DFT results

crystal	symmetry	case	theory	remark	effective activation energy at 300 °C of diffusion by the Ru vacancy, formation plus migration (along b) [eV]	effective activation energy at 300 °C of diffusion by the Si vacancy, formation plus migration (along b) [eV]	effective activation energy at 300 °C of diffusion by the Ru interstitial, formation plus migration (along b) [eV]
orthorhombic Ru2Si (ruthenium silicide)	Pnma	Ru-rich by 0.2 at.%	r2SCAN + dilute-defect thermodynamics	this method missed its lab check on diffusion in compounds	3.35	3.58	4.21